formula, symmetry, method, result
tetragonal LuFe2B2 (lutetium iron boride), "I4/mmm, No. 139", r²SCAN, plasma frequency 4.36 eV; rms Fermi velocity 5.08 ×10⁵ m/s; resistivity times mean free path 13.9 ×10⁻¹⁶ Ω m²; lowest plasma frequency 4.22 eV; highest plasma frequency 4.64 eV; resistivity times mean free path along best axis 13.7 ×10⁻¹⁶ Ω m²
monoclinic CrNi3P4 (chromium nickel phosphide), "Pm, No. 6", r²SCAN, plasma frequency 2.69 eV; rms Fermi velocity 3.13 ×10⁵ m/s; resistivity times mean free path 23.2 ×10⁻¹⁶ Ω m²; lowest plasma frequency 2.08 eV; highest plasma frequency 3.21 eV; resistivity times mean free path along best axis 17.3 ×10⁻¹⁶ Ω m²
Sc5IrPt4, P4/mmm, r²SCAN, plasma frequency 6.16 eV; rms Fermi velocity 7.27 ×10⁵ m/s; resistivity times mean free path 9.86 ×10⁻¹⁶ Ω m²; lowest plasma frequency 5.51 eV; highest plasma frequency 6.46 eV; resistivity times mean free path along best axis 8.99 ×10⁻¹⁶ Ω m²
tetragonal Pt-Cu-Al compound Pt12Cu3Al, "P4/mmm, No. 123", r²SCAN, plasma frequency 5.18 eV; rms Fermi velocity 4.26 ×10⁵ m/s; resistivity times mean free path 8.75 ×10⁻¹⁶ Ω m²; lowest plasma frequency 4.98 eV; highest plasma frequency 5.28 eV; resistivity times mean free path along best axis 8.28 ×10⁻¹⁶ Ω m²
Ho2FeC4, Ibam, r²SCAN, plasma frequency 0.49 eV; rms Fermi velocity 2.03 ×10⁵ m/s; resistivity times mean free path 447 ×10⁻¹⁶ Ω m²; lowest plasma frequency 0.38 eV; highest plasma frequency 0.64 eV; resistivity times mean free path along best axis 279 ×10⁻¹⁶ Ω m²
monoclinic Y-Rh-Sn compound Y2Rh2Sn3, "C2/m, No. 12", r²SCAN, plasma frequency 3.67 eV; rms Fermi velocity 4.38 ×10⁵ m/s; resistivity times mean free path 17.7 ×10⁻¹⁶ Ω m²; lowest plasma frequency 3.05 eV; highest plasma frequency 4.17 eV; resistivity times mean free path along best axis 14.0 ×10⁻¹⁶ Ω m²
tetragonal Ba-La-Mg compound BaLa4Mg5, "P4/mmm, No. 123", r²SCAN, plasma frequency 2.88 eV; rms Fermi velocity 3.39 ×10⁵ m/s; resistivity times mean free path 23.4 ×10⁻¹⁶ Ω m²; lowest plasma frequency 2.79 eV; highest plasma frequency 2.93 eV; resistivity times mean free path along best axis 21.4 ×10⁻¹⁶ Ω m²
TiCrAlC, P63mc, r²SCAN, plasma frequency 2.02 eV; rms Fermi velocity 2.16 ×10⁵ m/s; resistivity times mean free path 27.8 ×10⁻¹⁶ Ω m²; lowest plasma frequency 1.21 eV; highest plasma frequency 2.32 eV; resistivity times mean free path along best axis 21.1 ×10⁻¹⁶ Ω m²
monoclinic Ca-Cu-Zn compound Ca4Cu2Zn3, "C2/m, No. 12", r²SCAN, plasma frequency 3.87 eV; rms Fermi velocity 5.19 ×10⁵ m/s; resistivity times mean free path 18.9 ×10⁻¹⁶ Ω m²; lowest plasma frequency 3.11 eV; highest plasma frequency 4.39 eV; resistivity times mean free path along best axis 15.7 ×10⁻¹⁶ Ω m²
Ir2TiSn, I4/mmm, r²SCAN, plasma frequency 2.79 eV; rms Fermi velocity 6.06 ×10⁵ m/s; resistivity times mean free path 41.4 ×10⁻¹⁶ Ω m²; lowest plasma frequency 1.89 eV; highest plasma frequency 4.02 eV; resistivity times mean free path along best axis 21.3 ×10⁻¹⁶ Ω m²
tetragonal Fe-Co compound FeCo2, "P4/mmm, No. 123", r²SCAN, plasma frequency 6.90 eV; rms Fermi velocity 5.31 ×10⁵ m/s; resistivity times mean free path 7.75 ×10⁻¹⁶ Ω m²; lowest plasma frequency 6.81 eV; highest plasma frequency 7.07 eV; resistivity times mean free path along best axis 7.37 ×10⁻¹⁶ Ω m²
tetragonal Ir-In compound IrIn5, "I4/mcm, No. 140", r²SCAN, plasma frequency 3.37 eV; rms Fermi velocity 4.87 ×10⁵ m/s; resistivity times mean free path 23.2 ×10⁻¹⁶ Ω m²; lowest plasma frequency 3.13 eV; highest plasma frequency 3.81 eV; resistivity times mean free path along best axis 18.4 ×10⁻¹⁶ Ω m²
orthorhombic Nb6V3Ni3C2 (niobium vanadium nickel carbide), "Imm2, No. 44", r²SCAN, plasma frequency 1.17 eV; rms Fermi velocity 1.11 ×10⁵ m/s; resistivity times mean free path 43.2 ×10⁻¹⁶ Ω m²; lowest plasma frequency 1.00 eV; highest plasma frequency 1.32 eV; resistivity times mean free path along best axis 35.4 ×10⁻¹⁶ Ω m²
cubic Sc-Hf-Fe-Ru compound ScHfFeRu, "F-43m, No. 216", r²SCAN, plasma frequency 4.07 eV; rms Fermi velocity 4.04 ×10⁵ m/s; resistivity times mean free path 13.0 ×10⁻¹⁶ Ω m²
tetragonal Nb-Pd-Cu compound Nb2Pd3Cu, "P4/mmm, No. 123", r²SCAN, plasma frequency 5.20 eV; rms Fermi velocity 4.67 ×10⁵ m/s; resistivity times mean free path 9.45 ×10⁻¹⁶ Ω m²; lowest plasma frequency 4.81 eV; highest plasma frequency 5.38 eV; resistivity times mean free path along best axis 8.75 ×10⁻¹⁶ Ω m²
MgAg12In3, P4/mmm, r²SCAN, plasma frequency 7.42 eV; rms Fermi velocity 11.6 ×10⁵ m/s; resistivity times mean free path 10.9 ×10⁻¹⁶ Ω m²; lowest plasma frequency 7.05 eV; highest plasma frequency 7.59 eV; resistivity times mean free path along best axis 10.4 ×10⁻¹⁶ Ω m²
Ti3MnRu2, P4/mmm, r²SCAN, plasma frequency 3.36 eV; rms Fermi velocity 4.62 ×10⁵ m/s; resistivity times mean free path 20.9 ×10⁻¹⁶ Ω m²; lowest plasma frequency 1.79 eV; highest plasma frequency 3.92 eV; resistivity times mean free path along best axis 15.4 ×10⁻¹⁶ Ω m²
rhombohedral Pa4VO10 (protactinium vanadium oxide), "R-3m, No. 166", r²SCAN, plasma frequency 1.63 eV; rms Fermi velocity 1.48 ×10⁵ m/s; resistivity times mean free path 29.4 ×10⁻¹⁶ Ω m²; lowest plasma frequency 0.59 eV; highest plasma frequency 1.96 eV; resistivity times mean free path along best axis 20.8 ×10⁻¹⁶ Ω m²
tetragonal Y2Co3NiGe4 (yttrium cobalt nickel germanide), "P-4m2, No. 115", r²SCAN, plasma frequency 3.83 eV; rms Fermi velocity 3.74 ×10⁵ m/s; resistivity times mean free path 13.2 ×10⁻¹⁶ Ω m²; lowest plasma frequency 2.62 eV; highest plasma frequency 4.31 eV; resistivity times mean free path along best axis 10.9 ×10⁻¹⁶ Ω m²
tetragonal Hf2PdSb3 (hafnium palladium antimonide), "P-4m2, No. 115", r²SCAN, plasma frequency 3.96 eV; rms Fermi velocity 5.39 ×10⁵ m/s; resistivity times mean free path 19.8 ×10⁻¹⁶ Ω m²; lowest plasma frequency 1.66 eV; highest plasma frequency 4.71 eV; resistivity times mean free path along best axis 14.9 ×10⁻¹⁶ Ω m²
LaAgIn, P-6m2, r²SCAN, plasma frequency 3.67 eV; rms Fermi velocity 5.00 ×10⁵ m/s; resistivity times mean free path 19.7 ×10⁻¹⁶ Ω m²; lowest plasma frequency 3.00 eV; highest plasma frequency 4.73 eV; resistivity times mean free path along best axis 11.2 ×10⁻¹⁶ Ω m²
tetragonal Zr-In compound ZrIn5, "P4/mmm, No. 123", r²SCAN, plasma frequency 5.39 eV; rms Fermi velocity 7.58 ×10⁵ m/s; resistivity times mean free path 13.5 ×10⁻¹⁶ Ω m²; lowest plasma frequency 4.81 eV; highest plasma frequency 5.66 eV; resistivity times mean free path along best axis 12.5 ×10⁻¹⁶ Ω m²
monoclinic CsCu2MoBr8 (cesium copper molybdenum bromide), "C2/m, No. 12", r2SCAN+U+rVV10, plasma frequency 0.46 eV; rms Fermi velocity 1.08 ×10⁵ m/s; resistivity times mean free path 263 ×10⁻¹⁶ Ω m²; lowest plasma frequency 0.28 eV; highest plasma frequency 0.68 eV; resistivity times mean free path along best axis 133 ×10⁻¹⁶ Ω m²
tetragonal Ni8As (nickel arsenide), "I4/mmm, No. 139", r²SCAN, plasma frequency 4.31 eV; rms Fermi velocity 2.94 ×10⁵ m/s; resistivity times mean free path 8.88 ×10⁻¹⁶ Ω m²; lowest plasma frequency 4.28 eV; highest plasma frequency 4.36 eV; resistivity times mean free path along best axis 8.33 ×10⁻¹⁶ Ω m²